Ti2Ge (I4/mcm) by r²SCAN => V/N 16.1 Å³ per atom
CsBaBi (F-43m) by r2SCAN+rVV10 => V/N 47.5 Å³ per atom